First-principles data

We ran r2SCAN+rVV10 on rhombohedral Li5Ni8Cu3Bi8 [R-3m, no. 166] (remark: with spin-orbit coupling) and found that its energy above the convex hull of competing phases is 133 meV/atom.
When guanajuatite (Bi2Se3) is calculated with an optimally tuned hybrid (PBE-based), the tuned short-range exact-exchange mixing parameter is 20.9 % and the ⟨r²⟩ − ⟨r⟩² of the Wannier function used for tuning is 3.99 Å².
When L12 Pd3Au [Pm-3m, no. 221] is calculated with DFT (r2SCAN), the theoretical Eg is 0.00 eV.
We ran DFT (r2SCAN) on a neutral gallium vacancy defect in triclinic Gd16Ga8O35 [P1, no. 1] and found that its vacancy-induced change in total magnetic moment is 1 μ_B.
We ran DFT (r2SCAN) on Li2Ni2Ga2Al [R-3m] and found that its shear modulus G is 66 GPa and its elastic modulus (E) is 159 GPa.
We ran r2SCAN+rVV10 on an orthorhombic RaB2O4(001) slab [Pbcn, no. 60] and found that its ionization potential (IP) is 5.50 eV.
When monoclinic Gd2VO2Se2 [C2/m, no. 12] is calculated with DFT (r2SCAN), the net magnetization is 0.00 μ_B/atom.
When orthorhombic V5Re4S [Cmcm, no. 63] is calculated with DFT (PBEsol), the net magnetization is 0.00 μ_B/atom.
We ran DFT (r2SCAN) on a neutral O vacancy in La6IrO12 [R-3] and found that its vacancy-induced change in total magnetic moment is 0.06 μ_B.
We ran DFT (r2SCAN) on orthorhombic Hf4Si5Se [Cmcm, no. 63] and found that its bulk modulus is 135 GPa.
We ran r2SCAN+rVV10, against HSE06's band edges on S on Cl's site in MgZnGeSeBrCl3 [P3m1] (remark: relaxed again to a c axis 6% shorter than its try's) and found that its energy of the defect's acceptor level (E_VBM = 0) is 0.55 eV and its distance of the deepest charge transition level from the closer band edge is 0.55 eV.
When orthorhombic CuNb3O8 [Cmcm, no. 63] is calculated with hybrid DFT (HSE06), the theoretical Eg is 2.08 eV. Measurements on CuNb3O8 (P21/c) find a band gap of 1.3 eV (300 K).
When hydrogen in an interstitial position in monoclinic ordered CuSiAsSe0.25S0.75 [Pm, no. 6] is calculated with r2SCAN, against HSE06's band edges, the donor transition level below the conduction band minimum is 0.83 eV, the distance of the deepest charge transition level from the closer band edge is 0.32 eV, the energy of the defect's acceptor level (E_VBM = 0) is 0.32 eV and the formation energy of H_i⁺ at the VBM is 1.50 eV.
When orthorhombic ZnAlVO5 [Pnnm, no. 58] is calculated with hybrid DFT (HSE06), the theoretical Eg is 3.61 eV.
We ran hybrid DFT (HSE06) on orthorhombic WCd7As16 [I222, no. 23] and found that its theoretical Eg is 0.52 eV.
When the (20-21) surface of Nb2S [P63/mmc] is calculated with r2SCAN+D4, the specific surface energy is 1.74 J/m2.
We ran r2SCAN+U on a neutral tungsten vacancy defect in rhombohedral Ti3V2W(PO4)6 [R3, no. 146] (under tungsten-rich conditions) and found that its formation energy E_f is 3.34 eV.
When a triclinic La5Th3Ge6(11-1) slab [P1, no. 1] is calculated with DFT (r2SCAN), the specific surface energy is 1.02 J/m2.
We ran hybrid DFT (HSE06) on monoclinic KAlGeO4 [P21, no. 4] and found that its theoretical Eg is 4.91 eV.
When orthorhombic Y2Ti3O7S2 [Cmc21, no. 36] is calculated with evGW0, the theoretical Eg is 3.14 eV.
We ran DFT (r2SCAN) on HfSb [Cmcm] and found that its theoretical density is 10.51 g/cm³, its energy above the convex hull of competing phases is 217 meV/atom, its cohesive energy is 4.89 eV per atom and its DOS at EF is 0.50 per eV per atom.
We ran the study of a defect in HSE06 (with r2SCAN's lattice and size correction) on interstitial H in Li2HgSiO4 [Pmn21] and found that its HSE06 ΔE_form(H_i, q = +1) at the top of the valence band with the chemical potential taken from H2 gas is -1.60 eV.
We ran hybrid DFT (HSE06) on Tb7MnBr12 [R-3] (remark: 4f levels left out) and found that its theoretical Eg is 0.79 eV.
When BaSc2RuSb [I4/mmm] is calculated with r2SCAN+rVV10, the theoretical density is 5.73 g/cm³, the cohesive energy is 4.93 eV per atom and the DOS at EF is 0.189 per eV per atom.